| compound | space group | theory | enthalpy of mixing ΔH$_{mix}$ from the Imma end members Ge$_{2}$Si and Sn$_{2}$Si [meV/atom] |
|---|---|---|---|
| SnGeSi | Cm | hybrid DFT (HSE06) | 8.896 |